Simulation summary

With PBEsol ΔSCF on r2SCAN+rVV10 geometries, we obtain for a surface In atom (bonded to 5 O, and to Cl of the adsorbate; 1.3 Å below the adsorbate-free surface's top heavy atom) beside reacted SiMe3Cl (split into C3H9FSi (with F from the slab, with no bond to the surface) and Cl (on In)) on fluorinated bixbyite In2O3(111) at a bridging F coverage of 3.4 nm⁻² (coverage 0.56 × 10¹⁴ cm⁻²) (remark: its lab check passed, but had no case like this; its calibration, in a metal, may not carry over; other products may be lower) an In 3d5/2 BE (vs. E_vac of the adsorbate-free surface, one-point calibration to experiment) of 449.97 eV.